First-principles data

1. Cu3AuGa4Te8 in P1: r2SCAN+rVV10 ΔH$_{f}$ -0.29 eV atom⁻¹
2. orthorhombic barium tin antimonide (Ba$_{2}$SnSb$_{3}$) in Pnma, no. 62: r2SCAN+rVV10 atomic volume 35.8 Å^3/atom
3. triclinic nickel molybdenum selenide (Ni$_{2}$Mo$_{3}$Se$_{4}$) in P-1, no. 2: r2SCAN mass per unit volume 6.87 g/cm³, energy above the lowest-energy combination of other phases 99 meV per atom, cohesive energy 4.45 eV atom⁻¹, N(E$_{F}$) 0.33 per eV per atom
4. Ti2NbSn in Cmcm, (010) surface: r2SCAN γ$_{surf}$ 1.74 J m⁻²
5. monoclinic silver titanium oxide (Ag$_{2}$TiO$_{3}$) in C2/c, no. 15: HSE06 computed E$_{gap}$ 2.68 eV
6. triclinic Ti$_{16}$Ge$_{24}$Si$_{8}$F in P1, no. 1, spin-restricted: r2SCAN atomic volume 15.4 Å^3/atom
7. Hf3ZrN4 in P63/mmc, interstitial Br: r2SCAN change in total magnetic moment of the cell on adding one Br atom 0.00 μ_B
8. Ba24Sr11LuO36 in Pmmm, no spin: r2SCAN0 ΔH$_{f}$ -2.80 eV atom⁻¹
9. orthorhombic intermetallic Mn$_{3}$Co in Cmcm, no. 63: r2SCAN atomic volume 12.9 Å^3/atom
10. orthorhombic intermetallic Ba$_{3}$IrIn in Pnma, no. 62, (001) surface plane: the study of adsorption in HSE06 (starting from r2SCAN's structures) ΔE_C* (HSE06) 2.47 eV, ΔE_O* (HSE06) -1.13 eV, carbon adsorption energy minus oxygen adsorption energy with the HSE06 hybrid functional 3.604 eV
11. orthorhombic yttrium germanide (Y$_{2}$Ge$_{5}$) in Pmmn, no. 59, (103) surface plane: r2SCAN E$_{vac}$ − E$_{F}$ 4.18 eV
12. rhombohedral intermetallic Co$_{4}$Ga$_{3}$Pb in R-3m, no. 166: r2SCAN K$_{0}$ 118 GPa
13. orthorhombic copper cadmium vanadium oxide (CuCdVO$_{4}$) in Cmcm, no. 63: r2SCAN total magnetic moment per atom 0.00 μB/atom
14. Li2Ba4Cd3P6 in Cmcm: DD-r2SCANH with spin-orbit coupling computed E$_{gap}$ 1.24 eV
15. Bi2ZrO5 in Pnma, N on O's site: the study of a defect (r2SCAN, against HSE06's band edges) formation energy of the defect with the Fermi level at mid-gap, under growth conditions that favour it 2.90 eV
16. Zr2Ti3Ge4 in Pnma, (010) surface: r2SCAN E$_{vac}$ − E$_{F}$ 4.79 eV